First-principles data

At the r2SCAN level, Sc on Hf's site next to a vacancy of O in HfZrO4 (Pc) (polar orthorhombic phase, Hf and Zr in alternate (001) planes, charge +1, on the O site with 2 Hf at 2.04 to 2.13 Å and 1 Zr at 2.17 Å) (remark: such values missed their lab check, which had only other elements) shows a Zr 3d initial-state CLS (binding-energy scale, perfect-crystal reference) of one atom at a distance of 3.2 Å from the defect centre of 0.18 eV and a Zr 3d initial-state CLS (binding-energy scale, perfect-crystal reference) of one atom at a distance of 5.5 Å from the defect centre of 0.40 eV.